{"compound": "decomposition of adsorbed SiF3CH3 to adsorbed SiF2CH3 and adsorbed F on silicon-terminated HfSi(210) (indexed with b < c < a)", "method": "optB88-vdW//rev-vdW-DF2", "remark": "not checked against measurements", "reaction energy (each species adsorbed separately) [eV]": -0.59}
{"compound": "bare monoclinic ZrO2(001)", "system": "etch step *ZrF3 + HF(g) → *ZrF3-F + H (on 1 F) (HF splitting its H-F bond; once the site has reacted with 3 HF), 1.07 nm² cell", "method": "r2SCAN+rVV10", "remark": "not checked against measurements; other bonds change too; the product isn't quite the equation's; the surface is metastable, as it has a lower form", "reaction energy (from the separated reactants to the product) [eV]": -0.46}
{"compound": "amorphous Zn2SiO4", "system": "reaction Si-O + HCl → Si-Cl + H-O of one molecule with one Si-O bond, mean over 3 typical bonds", "method": "r2SCAN on r2SCAN+rVV10 geometries", "remark": "the same calculation in r2SCAN+rVV10 missed its lab check on reaction energies; a learned potential made the glass; the search is unsure in glasses with a metal; many such bonds gave no path; at some sites the attacked bond doesn't fully break; at some sites it includes a lasting rearrangement of the glass", "reaction energy (from the free gas and the empty glass, negative if favourable) [eV]": 1.93}
{"compound": "(110)-oriented GaP with a clean surface", "system": "etch step SF4(g) → F (on 1 Ga) + SF3 (on 1 P) (SF4 breaking its S-F bond), surface unit cell of 1.25 nm²", "method": "ωB97M-V//r2SCAN+rVV10", "remark": "not checked against measurements", "reaction energy (from the separated reactants to the product) [eV]": -0.70}
{"compound": "the reaction CH3CH(CH3)NCHCHNC(CH3)CH3* → CH3CH(CH3)NCHCHNC(CH2)CH3* + H* on Ni/Si-terminated NiSi(010) (axes b < a < c)", "method": "optB88-vdW//rev-vdW-DF2", "remark": "not checked against measurements", "reaction energy (each species adsorbed separately) [eV]": -0.29}
{"compound": "Si0.5Ge0.5(100)-(2×1), with one Cl on each dimer atom", "system": "etch step (*Ge)(*Si)GeCl2 + H(g) → (*Si)GeHCl2 + *Ge• (H• breaking the Ge-Ge back bond; once the site has reacted with 1 Cl2), at a site with one Ge that starts bonded to Cl at 2.18, Cl at 2.27, Si at 2.44 and Ge at 2.52 Å, whose 2.52 Å bond breaks, 1.22 nm² cell", "method": "HSE06-D3(BJ)//r2SCAN+rVV10 with a ωB97M-V cluster correction", "remark": "not checked against measurements; includes the strain of a crowded layer; one random arrangement of the alloy; other bonds change too", "reaction energy (from the separated reactants to the product) [eV]": -1.92}
{"compound": "reaction Al(C2H5)2(EtCp)* → Al(C2H5)(EtCp)* + C2H5* on Al-terminated Ni2Al3(10-11)", "method": "rev-vdW-DF2", "remark": "this method puts whole depositions too far uphill; an adsorbate's ring lies on the surface, and has nearly left its metal", "reaction energy (each species adsorbed separately) [eV]": -0.50}
{"compound": "reaction Zr(MeCp)(CH3)* → Zr(MeCp)* + CH3* on Si-terminated ZrSi2(021) (axes c < a < b)", "method": "r2SCAN+rVV10//rev-vdW-DF2", "remark": "this method puts whole depositions too far uphill", "reaction energy (each species adsorbed separately) [eV]": -1.23}
{"compound": "decomposition of N2H4* to NH2NH* + H* over Rh(111) in the presence of coadsorbed cyclopentadienyl (Cp) at 1.9 nm⁻²", "system": "1.57 nm² surface supercell", "method": "rev-vdW-DF2", "remark": "not checked against measurements", "reaction energy (each species adsorbed separately) [eV]": -0.41}
{"compound": "Si(111) surface with each topmost Si atom capped by a single OH", "system": "etch step (*Si)3Si(OH) + HCl(g) → (*Si)2SiCl(OH) + *SiH (HCl breaking the Si-Si back bond), 1.15 nm² supercell", "method": "RPBE//r2SCAN+rVV10", "remark": "not checked against measurements", "reaction energy (from the separated reactants to the product) [eV]": 0.65, "reaction energy (from the separated reactants to the product, at the best site found) [eV]": 0.47}
{"compound": "reaction HCOOH* → HCO* + OH* on Ru(10-15) precovered with 1.2 dmpd per nm²", "system": "1.69 nm² cell, dmpd: 2,4-dimethylpentadienyl", "method": "optB88-vdW//rev-vdW-DF2", "remark": "not checked against measurements", "reaction energy (each species adsorbed separately) [eV]": -0.92}
{"compound": "(0001)-oriented β-Si3N4 covered by NH2 and NH species at respective areal densities of 6.0 and 6.0 per nm²", "system": "etch step (*N)2SiF2 + HCl(g) + NH3(g) → (*N)SiClF2 + *NH + NH3(g) (HCl breaking the Si-N back bond, with NH3 as the proton's relay; once the site has reacted with 1 HF; the site also has a dative bond to *NH2), 1.50 nm² supercell", "method": "HSE06-D3(BJ)//r2SCAN+rVV10", "remark": "not checked against measurements; other bonds change too", "reaction energy (from the separated reactants to the separated products) [eV]": -0.49, "reaction energy (from the separated reactants to the separated products, at the best site found) [eV]": -0.95, "reaction energy (from the separated reactants to the adsorbed products, before desorption) [eV]": -0.46}
{"compound": "reaction AlBr2I* → AlBr2* + I* on Al-terminated D023-ZrAl3(110)", "method": "rev-vdW-DF2", "remark": "this method puts whole depositions too far uphill", "reaction energy (each species adsorbed separately) [eV]": -0.15}
{"compound": "the reaction (Cp)* + O* → cyclo[CCHCHCHCH]* + OH* on Cu(111)", "method": "RPBE//rev-vdW-DF2", "remark": "not checked against measurements", "reaction energy (each species adsorbed separately) [eV]": 0.62}
{"compound": "step in which adsorbed Pt(CH3)2(CO)2 and adsorbed H react to give adsorbed Pt(CH3)(CO)2 and adsorbed CH4 on Pt(111)", "method": "r2SCAN+rVV10//rev-vdW-DF2", "remark": "this method puts whole depositions too far uphill; a ligand is bound by another atom than usual", "reaction energy (each species adsorbed separately) [eV]": -0.14}
{"compound": "Al(CH3)2F(ads) → Al(CH3)F(ads) + CH3(ads) on mixed-terminated (Al/Ru) RuAl(110)", "method": "optB88-vdW//rev-vdW-DF2", "remark": "this method puts whole depositions too far uphill", "reaction energy (each species adsorbed separately) [eV]": 0.00}
{"compound": "the reaction Al(N(CH3)2)(dmap)* → Al(dmap)* + N(CH3)2* on Al/Cu-terminated η2-CuAl(001) (axes b < c < a)", "system": "dmap: 1-dimethylamino-2-propoxide", "method": "optB88-vdW//rev-vdW-DF2", "remark": "this method puts whole depositions too far uphill", "reaction energy (each species adsorbed separately) [eV]": 0.38}
{"compound": "dissociation of adsorbed Ta(CH3)2(NH) to adsorbed Ta(CH3)2 and NH on N-terminated ε-TaN(10-11)", "method": "RPBE//rev-vdW-DF2", "remark": "this method puts whole depositions too far uphill", "reaction energy (each species adsorbed separately) [eV]": 0.43}
{"compound": "bond cleavage in adsorbed PH3 yielding PH2* + H* on the Mo/Si termination of tetragonal MoSi2(110)", "method": "optB88-vdW//rev-vdW-DF2", "remark": "not checked against measurements", "reaction energy (each species adsorbed separately) [eV]": 0.15}
{"compound": "fluorine-terminated bixbyite-type In2O3(111) with a F surface density of 3.4 nm⁻²", "system": "ligand transfer F* + HBr → Br* + HF, which hands Br to a top In atom (originally bonded to 3 O and 3 F), surface unit cell of 1.78 nm²", "method": "RPBE//r2SCAN+rVV10", "remark": "not checked against measurements", "reaction energy (from the separated reactants to the separated products) [eV]": -0.31, "reaction energy (from the separated reactants to the adsorbed products, before desorption) [eV]": -0.46, "desorption energy of the gaseous product [eV]": 0.14}
{"compound": "amorphous phase of La2Hf2O7", "system": "reaction Hf-O + H2O → Hf-OH + H-O of one molecule with one Hf-O bond, lowest identified by screening such bonds", "method": "rev-vdW-DF2 on r2SCAN+rVV10 geometries", "remark": "the same calculation in r2SCAN+rVV10 missed its lab check on reaction energies; a learned potential made the glass; the search is unsure in glasses with a metal; may be too high, as the bonds picked for it gave no value; the attacked bond doesn't fully break; the energy may include a settling of the glass", "reaction energy (from the free gas and the empty glass, negative if favourable) [eV]": -0.39}
{"compound": "otherwise clean Ge(001)-2×1", "system": "reaction NH2* → NH* + H* (decomposition of an adsorbed fragment; the group's H moves to a surface Ge atom that is two bonds from its site, and its N atom bonds to a surface Ge atom that is bonded to its site) at neighbouring atoms of two dimers in one row (Ge-NH2 and Ge-H), 2.56 nm² cell", "method": "HSE06-D3(BJ)//r2SCAN+rVV10", "remark": "not checked against measurements", "reaction energy (to the product, at the best site found) [eV]": 0.36}
{"compound": "the reaction Si2H6* → 2 SiH3* on Si-terminated Mo3Si(110) precovered with 8.9 Si per nm²", "system": "1.35 nm² cell", "method": "r2SCAN+rVV10//rev-vdW-DF2", "remark": "not checked against measurements", "reaction energy (each species adsorbed separately) [eV]": -1.44}
{"compound": "N2H4* decomposition to NH2NH* + H* over Ir(111) in the presence of coadsorbed ethylcyclopentadienyl (EtCp) at 1.2 nm⁻²", "system": "1.61 nm² surface supercell", "method": "r2SCAN+rVV10//rev-vdW-DF2", "remark": "not checked against measurements", "reaction energy (each species adsorbed separately) [eV]": -0.23}
{"compound": "amorphous Si2N2O with 1.7 NH2, 3.4 OH and 3.4 NH per nm²", "system": "etch step (*N)(*O)2Si(NH2) + HF(g) → (*N)(*O)SiF(NH2) + *OH (HF breaking the Si-O back bond, with a neighbouring group of the surface as the proton's relay), at the Si that starts bonded to O at 1.63, O at 1.64, N at 1.71 and N at 1.72 Å, whose 1.63 Å bond breaks, 1.18 nm² cell", "method": "HSE06-D3(BJ)//r2SCAN+rVV10", "remark": "not checked against measurements; its edge-sharing tetrahedra may be unusually reactive; one patch of a glass that a learned potential made; one site of one small amorphous model; the surface is metastable, as it has a lower form", "reaction energy (from the separated reactants to the product) [eV]": -0.21}
{"compound": "α-cristobalite SiO2(101) with 4.9 single silanols per nm²", "system": "reaction Al-O-H* + Zr(NMe2)4 → Al-O-Zr(NMe2)3* + HNMe2 (next cycle's ligand exchange; following O-H* + AlMe3 → O-AlMe2* + CH4 and then O-AlMe2* + H2O → O-AlMe(OH)* + CH4 and then O-AlMe(OH)* + H2O → O-Al(OH)2* + CH4; the grafted Al is bonded to one O and one OH of the surface), 1.63 nm² cell", "method": "r2SCAN+rVV10", "remark": "not checked against measurements; other bonds change too; the starting surface has a lower form", "reaction energy (from the separated reactants to the separated products) [eV]": -1.18, "reaction energy (from the separated reactants to the adsorbed products, before desorption) [eV]": -3.01, "desorption energy of the gaseous product [eV]": 1.83}
{"compound": "Ta(110) with a terrace Cl density of 0.8 per nm²", "system": "etch step *TaCl + *Cl → TaCl2(g) (the Ta is an adatom, and takes Cl from the terrace), surface unit cell of 1.23 nm²", "method": "r2SCAN+rVV10", "remark": "not checked against measurements; the open-shell product is less sure", "reaction energy (to the separated products) [eV]": 6.05}
{"compound": "splitting of CH3N(CH3)CHCH* into N(CH3)2* and C2H2* on the NiAl(100) surface with aluminum as the outermost layer", "method": "RPBE//rev-vdW-DF2", "remark": "not checked against measurements", "reaction energy (each species adsorbed separately) [eV]": -0.60}
{"compound": "reaction Al(iPr-amd)(CH3)2* → Al(CH3)2* + iPr-amd* on Al/Cu-terminated θ-CuAl2(101)", "system": "iPr-amd: N,N'-diisopropylacetamidinate", "method": "RPBE//rev-vdW-DF2", "remark": "this method puts whole depositions too far uphill", "reaction energy (each species adsorbed separately) [eV]": -0.27}
{"compound": "CHCHCH(ads) → C2H2(ads) + CH(ads) on mixed-terminated (Co/Si) CoSi2(110)", "method": "optB88-vdW//rev-vdW-DF2", "remark": "not checked against measurements", "reaction energy (each species adsorbed separately) [eV]": 0.81}
{"compound": "the reaction TiO(CH3CH(CH3)O)* → Ti(CH3CH(CH3)O)* + O* on N/Ti-terminated TiN(100)", "method": "r2SCAN+rVV10//rev-vdW-DF2", "remark": "this method puts whole depositions too far uphill", "reaction energy (each species adsorbed separately) [eV]": 2.33}
{"compound": "the reaction CO* → C* + O* on Mo(110) precovered with 8.9 Cl per nm²", "system": "1.12 nm² cell", "method": "r2SCAN+rVV10//rev-vdW-DF2", "remark": "not checked against measurements; the surface itself rearranges; the layer rearranges into a higher form than its reference, and a lower one may exist", "reaction energy (each species adsorbed separately) [eV]": -1.63}